{"compound": "La4Rh3Cu", "space_group": "Pmm2", "method": "DFT-r2SCAN", "modulus of rigidity (G) [GPa]": 15.2, "Young's modulus [GPa]": 42.6, "Poisson's ratio ν": 0.40, "theoretical density [g/cm3]": 8.04, "bulk modulus [GPa]": 69.8, "universal anisotropy index (5G_V/G_R + K_V/K_R − 6)": 1.8}
{"compound": "Cu3P2S8", "space_group": "No. 164", "method": "r2SCAN+rVV10", "modulus of rigidity (G) [GPa]": 13.6, "Young's modulus [GPa]": 33.7, "Poisson's ratio ν": 0.24, "theoretical density [g/cm3]": 3.11, "bulk modulus [GPa]": 21.2, "universal anisotropy index (5G_V/G_R + K_V/K_R − 6)": 0.41}
{"compound": "intermetallic LaAgZn2Al", "space_group": "No. 44", "method": "DFT-r2SCAN", "modulus of rigidity (G) [GPa]": 30.7, "Young's modulus [GPa]": 81.3, "Poisson's ratio ν": 0.32, "theoretical density [g/cm3]": 6.55, "bulk modulus [GPa]": 76.9, "universal anisotropy index (5G_V/G_R + K_V/K_R − 6)": 0.73}
{"compound": "Rb2TiIBr5", "space_group": "No. 107", "method": "r2SCAN+rVV10", "modulus of rigidity (G) [GPa]": 8.4, "Young's modulus [GPa]": 21.5, "Poisson's ratio ν": 0.28, "theoretical density [g/cm3]": 4.18, "bulk modulus [GPa]": 16.4, "universal anisotropy index (5G_V/G_R + K_V/K_R − 6)": 0.89}
{"compound": "MgHf2O5", "space_group": "Cmcm", "method": "DFT-r2SCAN", "modulus of rigidity (G) [GPa]": 68.8, "Young's modulus [GPa]": 181, "Poisson's ratio ν": 0.31, "theoretical density [g/cm3]": 7.23, "bulk modulus [GPa]": 159, "universal anisotropy index (5G_V/G_R + K_V/K_R − 6)": 0.58}
{"compound": "La2Hf2O7", "space_group": "Cmc21", "method": "DFT-r2SCAN", "modulus of rigidity (G) [GPa]": 61.0, "Young's modulus [GPa]": 156, "Poisson's ratio ν": 0.28, "theoretical density [g/cm3]": 7.74, "bulk modulus [GPa]": 105, "universal anisotropy index (5G_V/G_R + K_V/K_R − 6)": 1.9, "experiment": "La2Hf2O7 (pyrochlore, Fd-3m): density = 7.84 g/cm³"}
{"compound": "intermetallic Y4Ir7Sn6", "space_group": "No. 229", "method": "DFT-r2SCAN", "modulus of rigidity (G) [GPa]": 89.3, "Young's modulus [GPa]": 224, "Poisson's ratio ν": 0.25, "theoretical density [g/cm3]": 12, "bulk modulus [GPa]": 151, "universal anisotropy index (5G_V/G_R + K_V/K_R − 6)": 0.00}
{"compound": "lithium gold iodide (LiAuI4)", "space_group": "No. 14", "method": "r2SCAN+rVV10", "modulus of rigidity (G) [GPa]": 8.5, "Young's modulus [GPa]": 22.0, "Poisson's ratio ν": 0.29, "theoretical density [g/cm3]": 5.93, "bulk modulus [GPa]": 17.0, "universal anisotropy index (5G_V/G_R + K_V/K_R − 6)": 0.88}
{"compound": "ordered PbZr0.5Ti0.5O3", "space_group": "No. 160", "method": "DFT-r2SCAN", "modulus of rigidity (G) [GPa]": 33.1, "Young's modulus [GPa]": 91.5, "Poisson's ratio ν": 0.38, "theoretical density [g/cm3]": 7.97, "bulk modulus [GPa]": 129, "universal anisotropy index (5G_V/G_R + K_V/K_R − 6)": 8.3, "experiment": "PbZr0.5Ti0.5O3 (alloy): shear modulus = 30 GPa (ceramic, sample possibly porous), bulk modulus = 76 GPa (ceramic, sample possibly porous)"}
{"compound": "gold phosphide (Au2P7)", "space_group": "No. 12", "method": "DFT-r2SCAN", "modulus of rigidity (G) [GPa]": 42.9, "Young's modulus [GPa]": 107, "Poisson's ratio ν": 0.25, "theoretical density [g/cm3]": 5.74, "bulk modulus [GPa]": 68.1, "universal anisotropy index (5G_V/G_R + K_V/K_R − 6)": 0.73}
{"compound": "intermetallic Y5ScIr6", "space_group": "No. 65", "method": "DFT-r2SCAN", "modulus of rigidity (G) [GPa]": 49.0, "Young's modulus [GPa]": 132, "Poisson's ratio ν": 0.35, "theoretical density [g/cm3]": 11.7, "bulk modulus [GPa]": 144, "universal anisotropy index (5G_V/G_R + K_V/K_R − 6)": 0.47}
{"compound": "intermetallic DyCdGa", "space_group": "No. 189", "method": "DFT-r2SCAN", "modulus of rigidity (G) [GPa]": 55.1, "Young's modulus [GPa]": 133, "Poisson's ratio ν": 0.21, "theoretical density [g/cm3]": 8.75, "bulk modulus [GPa]": 76.6, "universal anisotropy index (5G_V/G_R + K_V/K_R − 6)": 0.16}
{"compound": "intermetallic Sr3MgGa2", "space_group": "No. 123", "method": "DFT-r2SCAN", "modulus of rigidity (G) [GPa]": 19.0, "Young's modulus [GPa]": 46.4, "Poisson's ratio ν": 0.22, "theoretical density [g/cm3]": 3.75, "bulk modulus [GPa]": 28.0, "universal anisotropy index (5G_V/G_R + K_V/K_R − 6)": 1.2}
{"compound": "Hf5CN4", "space_group": "No. 166", "method": "DFT-r2SCAN", "modulus of rigidity (G) [GPa]": 174, "Young's modulus [GPa]": 431, "Poisson's ratio ν": 0.24, "theoretical density [g/cm3]": 13.5, "bulk modulus [GPa]": 273, "universal anisotropy index (5G_V/G_R + K_V/K_R − 6)": 0.25}
{"compound": "magnesium nickel gold oxide (MgNiAu2O6)", "space_group": "No. 15", "method": "r2SCAN+U", "modulus of rigidity (G) [GPa]": 58.3, "Young's modulus [GPa]": 151, "Poisson's ratio ν": 0.30, "theoretical density [g/cm3]": 8.16, "bulk modulus [GPa]": 118, "universal anisotropy index (5G_V/G_R + K_V/K_R − 6)": 0.79}
{"compound": "calcium iron ruthenium boride (CaFeRuB2)", "space_group": "No. 119", "method": "DFT-r2SCAN", "modulus of rigidity (G) [GPa]": 59.3, "Young's modulus [GPa]": 145, "Poisson's ratio ν": 0.23, "theoretical density [g/cm3]": 5.05, "bulk modulus [GPa]": 84.3, "universal anisotropy index (5G_V/G_R + K_V/K_R − 6)": 1.9}
{"compound": "calcium scandium germanide (CaScGe2)", "space_group": "No. 38", "method": "DFT-r2SCAN", "modulus of rigidity (G) [GPa]": 48.3, "Young's modulus [GPa]": 117, "Poisson's ratio ν": 0.22, "theoretical density [g/cm3]": 4.43, "bulk modulus [GPa]": 68.7, "universal anisotropy index (5G_V/G_R + K_V/K_R − 6)": 0.32}
{"compound": "intermetallic La2RhPtZn4", "space_group": "No. 38", "method": "DFT-r2SCAN", "modulus of rigidity (G) [GPa]": 22.7, "Young's modulus [GPa]": 61.9, "Poisson's ratio ν": 0.37, "theoretical density [g/cm3]": 8.72, "bulk modulus [GPa]": 70.8, "universal anisotropy index (5G_V/G_R + K_V/K_R − 6)": 7.7}
{"compound": "Fe4AuAl5", "space_group": "P4/mmm", "method": "DFT-r2SCAN", "modulus of rigidity (G) [GPa]": 80.1, "Young's modulus [GPa]": 198, "Poisson's ratio ν": 0.23, "theoretical density [g/cm3]": 7.10, "bulk modulus [GPa]": 123, "universal anisotropy index (5G_V/G_R + K_V/K_R − 6)": 0.78}
{"compound": "Sr3Au2As4", "space_group": "C2/m", "method": "r2SCAN+rVV10", "modulus of rigidity (G) [GPa]": 25.0, "Young's modulus [GPa]": 65.4, "Poisson's ratio ν": 0.31, "theoretical density [g/cm3]": 7.06, "bulk modulus [GPa]": 53.8, "universal anisotropy index (5G_V/G_R + K_V/K_R − 6)": 1.7}
{"compound": "scandium iridium tin silicide (Sc2Ir5SnSi2)", "space_group": "No. 127", "method": "DFT-r2SCAN", "modulus of rigidity (G) [GPa]": 111, "Young's modulus [GPa]": 284, "Poisson's ratio ν": 0.28, "theoretical density [g/cm3]": 12.9, "bulk modulus [GPa]": 215, "universal anisotropy index (5G_V/G_R + K_V/K_R − 6)": 0.05}
{"compound": "intermetallic Ni3RhAl4", "space_group": "No. 123", "method": "DFT-r2SCAN", "modulus of rigidity (G) [GPa]": 96.3, "Young's modulus [GPa]": 246, "Poisson's ratio ν": 0.28, "theoretical density [g/cm3]": 6.62, "bulk modulus [GPa]": 186, "universal anisotropy index (5G_V/G_R + K_V/K_R − 6)": 0.72}
{"compound": "intermetallic Sc6AuGa5", "space_group": "No. 65", "method": "DFT-r2SCAN", "modulus of rigidity (G) [GPa]": 32.9, "Young's modulus [GPa]": 87.7, "Poisson's ratio ν": 0.33, "theoretical density [g/cm3]": 5.98, "bulk modulus [GPa]": 88.6, "universal anisotropy index (5G_V/G_R + K_V/K_R − 6)": 5.1}
{"compound": "Li2BeCl4", "space_group": "Pnma", "method": "DFT-r2SCAN", "modulus of rigidity (G) [GPa]": 15.9, "Young's modulus [GPa]": 39.7, "Poisson's ratio ν": 0.25, "theoretical density [g/cm3]": 2.07, "bulk modulus [GPa]": 25.9, "universal anisotropy index (5G_V/G_R + K_V/K_R − 6)": 0.32}